First-principles data

- Ag1 Cu1 Nb1 W1 (space group Pmm2): DFT (LDA) near-Fermi-level density of states (DOS, window half-width ≈ 0.2 eV) 0.694 states/eV per atom, average Fermi velocity 4.262 10⁵ m/s
- Al1 La2 Te1 (space group R-3m): DFT-HSE06 near-Fermi-level density of states (DOS, window half-width ≈ 0.2 eV) 0.408 states/eV per atom, average Fermi velocity 5.451 10⁵ m/s, shear modulus (VRH average) 24.71 GPa, aggregate Young's modulus Y (VRH) 63.72 GPa, elastic tensor component C11 79.19 GPa, elastic tensor component C12 23.58 GPa
- Ba5AuZn4 (space group P4/mmm), -0.75% uniaxial strain along [100]: DFT-r2SCAN near-Fermi-level density of states (DOS, window half-width ≈ 0.2 eV) 0.855 states/eV per atom, E_strained − E_unstrained 0.186 meV per atom, uniaxial stress σ (positive in tension) -0.290 GPa
- B2 MnPd, -1% equibiaxial strain in (111): DFT-HSE06 (remark: not the ground state) near-Fermi-level density of states (DOS, window half-width ≈ 0.2 eV) 0.411 states/eV per atom, near-EF spin polarization -32.13 %, max. atomic spin moment ms 4.480 μB, E_strained − E_unstrained 2.684 meV per atom, mean in-plane stress σ∥ (positive = tensile) -2.619 GPa [measured: unstrained MnPd (CuAuI type, P4/mmm): ordered moment = 4.4 μB (for Mn, 298 K, neutron diffraction)]
- Ag2 Cu1 S2 Se2 Si1 (space group C2): DFT-HSE06 near-Fermi-level density of states (DOS, window half-width ≈ 0.2 eV) 0.562 states/eV per atom
- VZnCd2Ga3 (space group C2/m): HSE12 near-Fermi-level density of states (DOS, window half-width ≈ 0.2 eV) 0.232 states/eV per atom
- Si1 Zr2 (space group I4/mcm), under uniaxial strain of -0.75% in the [001] direction: DFT-HSE06 near-Fermi-level density of states (DOS, window half-width ≈ 0.2 eV) 0.256 states/eV per atom
- Cu3Au-type Ni3In, under +5.4% shear between [110] and [001]: DFT (LDA) near-Fermi-level density of states (DOS, window half-width ≈ 0.2 eV) 1.090 states/eV per atom, average Fermi velocity 2.265 10⁵ m/s, near-EF spin polarization -39.56 %, max. atomic spin moment ms 0.201 μB, E_strained − E_unstrained 12.35 meV per atom, shearing stress 5.993 GPa